Calculated properties

## Au2Cu (space group I4/mmm), (001) facet, 16.5 Å thick film
PBEsol results
work function Φ: 5.07 eV